Computed values

[r2SCAN+U] SrUMoO6 (C2/c): effective mass of holes normal to the (100) plane = 2.5 mₑ, effective mass of holes in the c direction = 9.1 mₑ, hole eff. mass (b direction) = 49 mₑ
[r2SCAN+rVV10] AgBiNpS4 (Imma, no. 74): effective mass of holes in the c direction = 0.61 mₑ, hole eff. mass (b direction) = 0.69 mₑ, a-axis hole effective mass = 1.0 mₑ
[r2SCAN] Rb3Ca2HgF9 (P-3m1, no. 164): mh* (ab plane) = 14 mₑ, effective mass of holes in the c direction = 17 mₑ
[r2SCAN] Ba2P2TeO9 (P-1, no. 2): mh* at 18° from [1−10] = 2.6 mₑ, mh* at 10° from [10−1] = 5.7 mₑ, mh* at 11° from [111] = 16 mₑ